First-principles data

step 1,3-cyclohexadiene* → cyclo[CH₂CHCHCHCHCH]* + H* on Mo(110) bearing a precoverage of 8.0 Cl atoms per nm², 1.12 nm² cell, chd: 1,3-cyclohexadiene by RPBE//rev-vdW-DF2 (remark: the barrier may be too low, as DFT didn't follow the whole path; the reactant is unbound in this method, so this means little) -> transition-state energy relative to the adsorbed reactant 1.84 eV
the reaction Ir(cod)(Cp)* → Ir(cyclo[CCH2CH2CHCHCH2CH2CH])(Cp)* + H* on Ir(211) precovered with 1.6 (Cp) per nm², 1.82 nm² cell, cod: 1,5-cyclooctadiene by r²SCAN+rVV10//rev-vdW-DF2 (remark: the same calculation in rev-vdW-DF2 missed its lab check on clean surfaces' barriers; an adsorbate's ring lies on the surface, and has nearly left its metal; the barrier may be far too high, as the path may not begin at the reactant's lowest pose) -> transition-state energy relative to the adsorbed reactant 0.75 eV
the reaction Rh(CH2CHCHCH2)(Cp)* → Rh(CH2CHCHCH)(Cp)* + H* on Rh(100) by rev-vdW-DF2 (remark: this method missed its lab check; an adsorbate's ring lies on the surface, and has nearly left its metal; it probably has a faster way to split) -> transition-state energy relative to the adsorbed reactant 0.69 eV